formula, symmetry, method, volume [Å³/atom]
Mg4NiO5, R-3m, r2SCAN+U, 9.3
CrNb2O6, P4_2/mnm, r2SCAN, 11.1
Ca5SnGeTe3, Amm2, r2SCAN, 30.6
NaAu2Tl, Cmcm, r2SCAN, 22.5